Calculated properties

Compound & System & Theory & Remark & Result \\
\hline
bare (111) face of iridium & reaction MoF6 → MoF5* + F*, simulation cell cross-section 1.02 nm² & RPBE//r2SCAN+rVV10 & not checked against measurements; the product is barely a minimum & reaction energy before product desorption, relative to the separated reactants 1.20 eV \\
Si(100)-(2×1), with one H on each dimer atom, carrying the product of Mo(C6H6)2 → Mo(C6H6)* + C6H6 & reaction Mo(C6H6)* + H2 → Mo(H2)* + C6H6 (with further changes of bonds, with the co-reactant's H-H bond parted), simulation cell cross-section 1.18 nm² & r2SCAN+rVV10 & not checked against measurements; other bonds change too; the precursor's own reaction is doubtful; the reference surface isn't in its lowest form; the reference surface relaxed to a lower form & ΔEr for non-interacting reactants going to non-interacting products 1.61 eV \\
amorphous Al2O3 (7.2 OH per nm²) after chemisorption of (ethylcyclopentadienyl)(pyrrolyl)ruthenium as O-Ru(EtCp)* at O-H* sites with release of pyrrole & reaction Ru(EtCp)* + H2 → RuH* + EtCpH, simulation cell cross-section 1.11 nm² & optB88-vdW//r2SCAN+rVV10 & not checked against measurements; one patch of a glass that a learned potential made; the precursor's own reaction is doubtful; the reference surface relaxed to a lower form; the slab has a lower form & ΔEr for non-interacting reactants going to non-interacting products 3.87 eV; ΔE_rxn (separated reactants → separated products, surface annealed) 3.25 eV \\
amorphous HfO2 surface bearing 6.7 OH groups per nm² & reaction [C6H6N]* + Hf(OiPr)4 → OiPr* + [C6H6N]Hf(OiPr)3 (Hf(OiPr)4 = tetraisopropoxohafnium) at a full inhibitor layer of aniline (bound by aniline + OH* → C6H6N* + H2O; 4.2 per nm²), less one molecule per cell,, simulation cell cross-section 1.19 nm² & rev-vdW-DF2//r2SCAN+rVV10 & not checked against measurements; one patch of a glass that a learned potential made; the separated products may be too high & ΔEr for non-interacting reactants going to non-interacting products 0.22 eV \\
bare TiN(100) slab & reaction [CH3O]* + Mo(CO)6 → [CH3O]Mo(CO)5* + CO at a full inhibitor layer of trimethoxy(phenyl)silane (bound by SiPh(OMe)3 → SiC8H11O2* + CH3O*; 1.1 per nm²), simulation cell cross-section 1.78 nm² & optB88-vdW//r2SCAN+rVV10 & not checked against measurements & reaction energy before product desorption, relative to the separated reactants 0.38 eV \\
amorphous SiO2 with 4.1 OH per nm² & reaction O-H* + MoO2Cl2 → O-MoO2Cl* + HCl at a full inhibitor layer of (dimethylamino)dimethyl(3,3,3-trifluoropropyl)silane (bound by SiMe2(C2H4CF3)(NMe2) + H* → SiC5H10F3* + C2H7N; 2.1 per nm²), 1.45 nm² cell & optB88-vdW//r2SCAN+rVV10 & not checked against measurements; one patch of a glass that a learned potential made; the slab has a lower form & reaction energy before product desorption, relative to the separated reactants 0.04 eV; ΔEr for non-interacting reactants going to non-interacting products 0.39 eV \\
Si0.5Ge0.5(100) whose mixed Si-Ge dimers bear OH on Si and H on Ge, on alternating sides of the row & reaction O-H* + RuO4 → O-RuO3(OH)*, simulation cell cross-section 1.22 nm² & optB88-vdW//r2SCAN+rVV10 & not checked against measurements; one random arrangement of the alloy & reaction energy before product desorption, relative to the separated reactants -0.85 eV \\
amorphous WO3 with 4.1 OH per nm² (a model of tungsten's native oxide), carrying the product of O-H* + Ru(dmpd)2 → O-Ru(dmpd)* + Hdmpd & reaction Ru(dmpd)* + H2 → RuH* + Hdmpd, simulation cell cross-section 1.46 nm² & HSE06-D3(BJ)//r2SCAN+rVV10 & not checked against measurements; a structure isn't fully relaxed; one patch of a glass that a learned potential made; the precursor's own reaction is doubtful & ΔEr for non-interacting reactants going to non-interacting products 3.21 eV; desorption energy of the gaseous by-product 3.61 eV \\